C_i near the SiO₂/4H-SiC(11̄00) interface, within the a-SiO₂ film, 5.1 Å away from interface no. 2, (1 O, 1 Si)-coordinated at net charge +2, (1 O, 2 Si)-coordinated at net charge -2 / HISS (remark: one site in one model; includes a wider rearrangement of the stack; its depth differs with its charge; the same calculation in HSE06 missed its lab check) / effective correlation energy U (charge 0): 2.39 eV / effective correlation energy U (charge -1): 1.10 eV